a-InGaZnO$_{4}$ (cooling rate 270 K/ps), metal with a share of the trapped electrons at an O vacancy (charge 0); HSE06 on r²SCAN geometries (remark: such values missed their lab check, which had only other elements; a learned potential made the glass; some sites aren't minima in HSE06; some sites include a lasting rearrangement of the glass); size of the quadrupole coupling C_Q of ¹¹⁵In (mean over the 7 sites where it's bonded to 5 O): 246 MHz
amorphous indium-gallium oxide (1:5 In:Ga), Ga atom (bonded to 6 O at 1.92 to 2.32 Å), quenched sample no. 2, free of defects; LAK on r²SCAN geometries (remark: such values missed their lab check; a learned potential made the glass); quadrupole coupling C_Q of ⁷¹Ga: -9.6 MHz
diamond cubic Si in Fd-3m, interstitial Nb, charge +2, spin 3/2, about Td symmetry, nucleus: Nb with 10 Si at 2.49 to 2.79 Å, part of the defect and with the most spin; DD-PBE0 on HSE06 geometries (remark: transition-metal guests' couplings missed their lab check; sensitive to the k-mesh; much of the isotropic part may be the PAW potential's error; the PAW potential put a test molecule's isotropic part far off; the orbital term is left out, and may be large); isotropic ⁹³Nb hyperfine coupling a: -44.4 MHz
non-crystalline In–Ga–Zn oxide with [In]:[Ga]:[Zn] = 3:1:2, O atom (bonded to 2 In, 1 Ga and 1 Zn at 1.88 to 2.27 Å), quenched sample no. 4, free of defects; HSE06 on r²SCAN geometries (remark: such values missed their lab check; a learned potential made the glass; the sign means little, as η is near 1); quadrupole coupling C_Q of ¹⁷O: -2.33 MHz
initially adsorbate-free β-Si$_{3}$N$_{4}$(0001) surface in a rearranged configuration, with N atoms replaced at an areal density of 5.3 nm⁻², each by 3 F, reaction N(surface) + 3/2 F2(g) → 3 F(surface) + 1/2 N2(g), A = 1.50 nm² per surface cell; r²SCAN+rVV10 (remark: not checked against measurements; a rebuilt layer, which a real surface needn't reach; its edge-sharing tetrahedra may be unusually reactive); mean reaction energy (from zero up to this coverage): -13.31 eV
Ru(0001) (clean surface), C atom (in C14H16Ru; bonded to 2 H and 2 C; one of 2 alike) of reacted Ru(EtCp)2 (split into C14H16Ru (on Ru) and 2 × H (on Ru)), adsorbed at a surface density of 0.99 × 10¹⁴ per cm²; r²SCAN on r²SCAN+rVV10 geometries (remark: other products may be lower; the hole is probably overscreened in this small cell; a charge-transfer final state, so the main line may lie higher); Bader charge of C (with the core hole, counting its charge): -1.07 e; adsorbate's gain of Bader electrons with the core hole (which overstates the charge transfer): 0.58
surface of dried amorphous SiO$_{2}$, with exposed Si atoms under strain and 1.4 free OH per square nanometre, surface Si atom (bonded to 4 O, and to O of the adsorbate; 0.8 Å below the adsorbate-free surface's top heavy atom) beside intact adsorbed Hf(MeCp)2Me(OMe), adsorbed at a surface density of 0.69 × 10¹⁴ per cm²; r²SCAN ΔSCF on r²SCAN+rVV10 geometries (remark: its lab check passed, but had no case like this; one small patch, and a learned potential made the glass; the surface is metastable, as it has a lower form); core-level Si 2p3/2 binding energy (from the vacuum level of the adsorbate-free surface, calibrated to one measured line): 108.88 eV; core-level Si 2p3/2 binding-energy shift (relative to the substrate's own line): 0.07 eV; initial-state part of the Si 2p3/2 shift (relative to the substrate's own line): 0.40 eV; final-state (screening) part of the Si 2p3/2 shift (relative to the substrate's own line): -0.33 eV
bare Mo(110), reaction [O]* + Ru(tmm)(CO)3 → [O]Ru(tmm)(CO)2* + CO (Ru(tmm)(CO)3 = tricarbonyl(trimethylenemethane)ruthenium) at a full inhibitor layer of acetic acid (bound by AcOH → C2H3O* + O* + ½ H2; 3.9 per nm²), 1.54 nm² cell; rev-vdW-DF2//r²SCAN+rVV10 (remark: not checked against measurements); reaction energy (from the separated reactants to the adsorbed products): 0.29 eV
the (413) twin boundary in β-Sn; GGA-PBEsol (remark: the same calculation in r2SCAN missed its lab check; a lower structure may exist; may depend on the cell's size; sensitive to the k-points); grain boundary energy: 0.218 J/m²
transition state of the gas-phase reaction Hf(CH3)2Cp2 + cyclo[OSiH2OSiH2] → Hf(OSiH2OSiH2CH3)(CH3)Cp2, singlet path; second reactant: a molecular model of a siloxane ring of two Si; surface modeled: silica; ωB97X-D3(BJ); Si-C distance (forming bond): 2.57 Å; Si-C Mayer bond order (forming bond): 0.27
baddeleyite-type hafnium(IV) oxide, Al-on-Hf substitution adjacent to a N-on-O substitution (Al$_{\mathrm{Hf}}$–N$_{\mathrm{O}}$), charge +3, spin 1/2, on the O site with 3 Hf at a mean 2.08 Å, about C1 symmetry, nucleus: Hf with 6 O at 2.00 to 2.24 Å and 1 N at 2.84 Å, 2.84 Å from the atom with the most spin; DD-PBE0 on HSE06 geometries (remark: the isotropic part lacks core polarization); isotropic ¹⁷⁷Hf hyperfine coupling a: -2.04 MHz; axial ¹⁷⁷Hf hyperfine coupling b (A∥ = a + 2b): 1.79 MHz
CF$_{4}$ on AlN(0001) where each top Al atom carries either NH$_{2}$ (three in four) or NH$_{3}$ (one in four), not dissociated, surface concentration 1.00E14 cm-2; r²SCAN+rVV10 (remark: the slab has an unscreened polarization field); shortest nonbonded distance from adsorbate F to surface H: 2.54 Å; largest change in C-F bond length on adsorption: -0.002 Å